ordered Mg0.5Hg0.5SnAsP in C2 by SCAN (remark: doubtful: it includes the strain energy of another functional's geometry) => energy of mixing from MgHgSn2As4 and MgHgSn2P4 in the I-4 structure 3.483 meV/atom